Simulation summary

Compound, Symmetry, Case, Method, Remark, Result
4H-SiC, P63mc, "C on Si's site next to C on Si's site, 4H polytype, charge +1, spin 1/2, on the quasi-cubic site of Si and the quasi-cubic site of Si, about C1 symmetry, nucleus: C with 3 C at 1.52 to 1.53 Å, part of the defect, 2.73 Å from the atom with the most spin", HSE06, -, isotropic ¹³C hyperfine coupling a 8.66 MHz; axial ¹³C hyperfine coupling b (A∥ = a + 2b) -1.67 MHz; net spin on the atom (in its Voronoi cell) -0.004 electrons; net p spin on the atom (in its PAW sphere) -0.014 electrons
cubic diamond (C), -, "Pd(C), charge 0, spin 1, about C3v symmetry, nucleus: C with 4 C at 1.54 to 1.56 Å, 2.95 Å from the atom with the most spin, mean of 3 alike", r2SCAN on HSE06 geometries, in a test radical the isotropic part was over 25% off the all-electron value, isotropic ¹³C hyperfine coupling a 8.77 MHz; axial ¹³C hyperfine coupling b (A∥ = a + 2b) -0.58 MHz